{"compound": "C7H7CuNO6", "space_group": "C2/c", "method": "r²SCAN+rVV10", "hole eff. mass (a direction) [m_e]": 4.8}
{"compound": "K3Y2InS6", "space_group": "C2/m", "method": "r²SCAN+rVV10", "hole eff. mass (a direction) [m_e]": 1.1, "hole effective mass along the b axis [m_e]": 1.2, "out-of-plane hole effective mass (⊥ ab) [m_e]": 4.5}
{"compound": "CaCu2O2", "space_group": "I4_1/amd", "method": "DFT-r2SCAN", "hole effective mass mh* in the (001) plane [m_e]": 1.3, "effective mass of holes in the c direction [m_e]": 4.5}
{"compound": "C12H8Cl3NO2S", "space_group": "P-1", "method": "r²SCAN+rVV10", "effective hole mass along a direction tilted 15° from the normal to the a–b plane [m_e]": 4.8, "hole effective mass along a direction 27° from [1−10] [m_e]": 7.1, "hole effective mass along a direction 5° from [110] [m_e]": 36}
{"compound": "CdCu2S2Se2Si", "space_group": "Fmm2", "method": "DFT-r2SCAN", "hole effective mass along the b axis [m_e]": 0.93, "hole eff. mass (a direction) [m_e]": 0.93, "effective mass of holes in the c direction [m_e]": 1.1}
{"compound": "K2MnO8Si3", "space_group": "P1", "method": "r²SCAN+U", "valence-band hole effective mass at an angle of 5° to a [m_e]": 4.5, "effective hole mass at 7 degrees from the direction perpendicular to the a–c plane [m_e]": 33}
{"compound": "Mn5O8Sn", "space_group": "C2", "method": "r²SCAN+U", "valence-band hole effective mass at an angle of 11° to a [m_e]": 3.6, "effective hole mass along a direction tilted 11° from the normal to the a–b plane [m_e]": 9.6, "hole effective mass along the b axis [m_e]": 12}
{"compound": "Br3LiMn", "space_group": "P2_1/m", "method": "r²SCAN+U+rVV10", "hole effective mass along a direction 7° from [101] [m_e]": 1.3, "hole effective mass along the b axis [m_e]": 3.0, "hole effective mass along a direction 25° from [10−1] [m_e]": 7.1}
{"compound": "AsAu2Ba4P", "space_group": "P2/m", "method": "r²SCAN+rVV10", "hole effective mass along the b axis [m_e]": 3.4, "effective hole mass along a direction tilted 18° from the normal to the a–b plane [m_e]": 4.6, "valence-band hole effective mass at an angle of 18° to a [m_e]": 7.2}
{"compound": "AgAuK2O4", "space_group": "Amm2", "method": "DFT-r2SCAN", "hole eff. mass (a direction) [m_e]": 1.2, "effective mass of holes in the c direction [m_e]": 6.4, "hole effective mass along the b axis [m_e]": 20}
{"compound": "Tb2TiO5", "space_group": "Pnma", "method": "DFT-r2SCAN", "hole effective mass along the b axis [m_e]": 1.5, "effective mass of holes in the c direction [m_e]": 1.5}
{"compound": "Br5ClHfK2", "space_group": "I4mm", "method": "r²SCAN+rVV10", "hole effective mass mh* in the (001) plane [m_e]": 1.6, "effective mass of holes in the c direction [m_e]": 1.2}
{"compound": "Fe4NiO8Zn", "space_group": "R3m", "method": "r²SCAN+U", "hole effective mass mh* in the (001) plane [m_e]": 7.1, "effective mass of holes in the c direction [m_e]": 1.9}
{"compound": "IrMgO6Rh2", "space_group": "R3", "method": "DFT-r2SCAN", "hole effective mass mh* in the (001) plane [m_e]": 11, "effective mass of holes in the c direction [m_e]": 3.8}
{"compound": "2H-copper indium oxide", "space_group": "P6_3/mmc", "method": "DFT-r2SCAN", "hole effective mass mh* in the (001) plane [m_e]": 2.3, "effective mass of holes in the c direction [m_e]": 8.0}
{"compound": "I6InK2Rb3", "space_group": "C2/m", "method": "r²SCAN+rVV10", "hole effective mass along the b axis [m_e]": 3.0, "valence-band hole effective mass at an angle of 3° to c [m_e]": 5.4, "valence-band hole effective mass at an angle of 3° to the reciprocal axis a* [m_e]": 18}
{"compound": "Br6InNpPb", "space_group": "P-31c", "method": "r²SCAN+rVV10", "hole effective mass mh* in the (001) plane [m_e]": 17}
{"compound": "RbGdZnS3", "space_group": "Cmcm", "method": "r²SCAN+rVV10", "hole eff. mass (a direction) [m_e]": 0.40, "hole effective mass along the b axis [m_e]": 4.3, "effective mass of holes in the c direction [m_e]": 5.6}
{"compound": "Bi4PbS7", "space_group": "Cm", "method": "r²SCAN+rVV10", "hole effective mass along the b axis [m_e]": 0.81, "effective mass of holes in the c direction [m_e]": 0.94, "hole effective mass perpendicular to the bc plane [m_e]": 0.97}
{"compound": "Cs2Li2Te4Th", "space_group": "C2/m", "method": "r²SCAN+rVV10", "hole effective mass along the b axis [m_e]": 1.0, "valence-band hole effective mass at an angle of 2° to a [m_e]": 1.1, "effective hole mass along a direction tilted 2° from the normal to the a–b plane [m_e]": 6.2}
{"compound": "barium zirconium sulfide (BaZrS3)", "space_group": "C2/m", "method": "r²SCAN+rVV10", "hole effective mass along the b axis [m_e]": 0.29, "valence-band hole effective mass at an angle of 13° to a [m_e]": 1.8, "effective hole mass along a direction tilted 13° from the normal to the a–b plane [m_e]": 6.9}
{"compound": "Ag2HgO2", "space_group": "P4_32_12", "method": "DFT-r2SCAN", "hole effective mass mh* in the (001) plane [m_e]": 5.5, "effective mass of holes in the c direction [m_e]": 1.5}
{"compound": "AsGe3P2", "space_group": "C2/m", "method": "r²SCAN+rVV10", "valence-band hole effective mass at an angle of 6° to a [m_e]": 0.18, "hole effective mass along the b axis [m_e]": 0.74, "effective hole mass along a direction tilted 6° from the normal to the a–b plane [m_e]": 4.6}
{"compound": "As2S2Se", "space_group": "P2_1/c", "method": "r²SCAN+rVV10", "valence-band hole effective mass at an angle of 4° to c [m_e]": 0.49, "hole effective mass along the b axis [m_e]": 1.1, "valence-band hole effective mass at an angle of 4° to the reciprocal axis a* [m_e]": 1.4}
{"compound": "Cl8Cs4NaRb3", "space_group": "R-3m", "method": "r²SCAN+rVV10", "hole effective mass mh* in the (001) plane [m_e]": 5.5, "effective mass of holes in the c direction [m_e]": 5.6}
{"compound": "Fe2MoP12", "space_group": "Pbcn", "method": "DFT-r2SCAN", "effective mass of holes in the c direction [m_e]": 0.86, "hole effective mass along the b axis [m_e]": 2.2, "hole eff. mass (a direction) [m_e]": 2.6}
{"compound": "AsLiSe2", "space_group": "P1", "method": "DFT-r2SCAN", "valence-band hole effective mass at an angle of 13° to a [m_e]": 0.29, "effective hole mass along a direction 9 degrees from the crystallographic b axis [m_e]": 0.71, "effective hole mass along a direction tilted 16° from the normal to the a–b plane [m_e]": 1.9}
{"compound": "CoGaIO6", "space_group": "P-31c", "method": "DFT-r2SCAN", "hole effective mass mh* in the (001) plane [m_e]": 9.6}
{"compound": "Na2O19Ti9", "space_group": "C2/m", "method": "DFT-r2SCAN", "hole effective mass along the b axis [m_e]": 2.4}
{"compound": "O5Pa2Se2Sr2", "space_group": "I4/mmm", "method": "DFT-r2SCAN", "hole effective mass mh* in the (001) plane [m_e]": 0.75}
{"compound": "As4Ga4SZn", "space_group": "R3m", "method": "DFT-r2SCAN", "hole effective mass mh* in the (001) plane [m_e]": 0.38, "effective mass of holes in the c direction [m_e]": 9.2}
{"compound": "Cr2Na3PuS6", "space_group": "C2/m", "method": "DFT-r2SCAN", "valence-band hole effective mass at an angle of 12° to a [m_e]": 2.0, "effective hole mass along a direction tilted 12° from the normal to the a–b plane [m_e]": 5.0, "hole effective mass along the b axis [m_e]": 16}